First-principles data

Ti5O9 (P1) by r2SCAN+U → energy of formation -3.25 eV per atom [expt.: Ti5O9 (P-1): formation enthalpy -4319.5 kJ/mol (298 K)]
cubic zirconium niobium carbide (Zr3Nb3C) (No. 227) by DFT-r2SCAN → energy of formation -0.22 eV per atom
delafossite CuScO2 (No. 166) by r2SCAN+U+rVV10 → energy of formation -2.67 eV per atom
cubic intermetallic PdAu3Be4 (No. 229) by DFT-r2SCAN → energy of formation -0.22 eV per atom
cubic Sc4ON3 (No. 221) by DFT-r2SCAN → energy of formation -2.50 eV per atom
perovskite YScO3 by DFT-r2SCAN → energy of formation -3.85 eV per atom
triclinic Ag3CuSi2Te6 (No. 1) by r2SCAN+rVV10 → energy of formation -0.06 eV per atom
GaP (Cm) by DFT-r2SCAN → energy of formation -0.37 eV per atom [expt.: GaP (F-43m): formation enthalpy -24 kcal/mol (298 K)]
tetragonal silver indium gallium selenide (Ag3InGa2Se6) (No. 82) by r2SCAN+rVV10 → energy of formation -0.51 eV per atom
monoclinic Bi3Te2S2 (No. 12) by r2SCAN+rVV10 → energy of formation -0.20 eV per atom
rhombohedral Ra6TmAc(BO3)6 (No. 148) by DFT-r2SCAN → energy of formation -3.05 eV per atom
NbS (P-6m2) by DFT-r2SCAN → energy of formation -1.07 eV per atom
orthorhombic tantalum molybdenum sulfide (TaMo2S6) (No. 63) by DFT-r2SCAN → energy of formation -1.04 eV per atom
orthorhombic yttrium telluride (Y3Te5) (No. 47) by r2SCAN+rVV10 → energy of formation -1.43 eV per atom
orthorhombic tungsten oxide (WO2) (No. 19) by r2SCAN+U → energy of formation -1.91 eV per atom [expt.: WO2 (P21/c): formation enthalpy -570 kJ/mol (298 K)]
hexagonal Ti2Nb3W5Si8N22 (No. 187) by DFT-r2SCAN → energy of formation -1.17 eV per atom
Na8Al4Ta3NbO20 (P21/m) by DFT-r2SCAN → energy of formation -2.82 eV per atom
GaGeAs (Pmn21) by r2SCAN+rVV10 → energy of formation -0.27 eV per atom
Mn4Ni2Al3 (I4/mmm) by DFT-r2SCAN → energy of formation -0.36 eV per atom
CoNiPt (Imm2) by DFT-r2SCAN → energy of formation -0.10 eV per atom
W2Be2C3 (P63/mmc) by DFT-r2SCAN → energy of formation -0.21 eV per atom
tetragonal titanium sulfide (TiS) (No. 109) by DFT-r2SCAN → energy of formation -1.64 eV per atom [expt.: TiS (NiAs type, P63/mmc): formation enthalpy -271.96 kJ/mol (298 K)]
orthorhombic cesium tantalum sulfide (Cs4Ta2S11) (No. 29) by r2SCAN+rVV10 → energy of formation -1.14 eV per atom
rhombohedral Hf3B2C2 (No. 166) by DFT-r2SCAN → energy of formation -1.06 eV per atom
Be2Al3SiC2N3 (R3m) by r2SCAN+rVV10 → energy of formation -0.99 eV per atom
rhombohedral strontium hafnium arsenide (SrHfAs2) (No. 166) by r2SCAN+rVV10 → energy of formation -1.34 eV per atom
La2Bi4O9 (C2) by r2SCANh → energy of formation -2.06 eV per atom
tetragonal vanadium oxide (VO2) (No. 129) by r2SCAN+U → energy of formation -2.34 eV per atom [expt.: VO2 (P21/c): formation enthalpy -713 kJ/mol (298 K)]
tetragonal barium platinum hydride (BaPtH3) (No. 139) by r2SCAN+rVV10 → energy of formation -0.66 eV per atom
hexagonal intermetallic HgCd2 (No. 194) by r2SCAN+rVV10 → energy of formation 0.03 eV per atom
orthorhombic strontium lanthanum carbide (SrLaC4) (No. 74) by DFT-r2SCAN → energy of formation -0.21 eV per atom
orthorhombic lead scandium oxide (PbSc2O4) (No. 62) by B3LYP → energy of formation -3.04 eV per atom